Calculated properties

r2SCAN predicts that LaCr3Sn (space group P21/m) has a magnetic moment of 0.03 Bohr magnetons per atom. r2SCAN gives ZrReO<sub>4</sub> (space group I4<sub>1</sub>md, tetragonal) a magnetic moment of 0.00 Bohr magnetons per atom.